Relaxed structures from a DFT study of a free-standing 0.45 nm thick (101) film of Al3Hf (I4/mmm); D022 structure, 5 atomic layers, both faces Al-terminated and cut 0.90 Å above the next Al layer

They can include metastable forms, forms that only their symmetry keeps from distorting, and reference structures, such as a clean host or a free molecule. Many lattices were held, and may come from another functional.

A film (4 Al and 1 Hf atoms), relaxed in PBEsol:
5
Lattice="3.919 0 0 1.9595 4.839 0 0 0 18.6" pbc="T T F"
Al 1.959 1.219 7.653
Al 3.919 2.883 8.342
Hf 0 0 9.3
Al 1.959 1.956 10.258
Al 3.919 3.62 10.947

A film (4 Al and 1 Hf atoms), relaxed in r2SCAN:
5
Lattice="3.919 0 0 1.9595 4.839 0 0 0 18.6" pbc="T T F"
Al 1.959 1.265 7.666
Al 3.919 2.88 8.34
Hf 0 0 9.3
Al 1.959 1.959 10.26
Al 3.919 3.574 10.934
